Simulation summary

Task: estimate the DFT-r2SCAN result for B$_2$Na$_2$O$_7$Y$_2$ (space group P2$_1$/c).
Answer: average electron effective mass 0.66 m0

Task: estimate the r2SCAN+U result for Br$_2$Cl$_4$Rb$_2$U (space group C2/m).
Answer: average electron effective mass 14.00 m0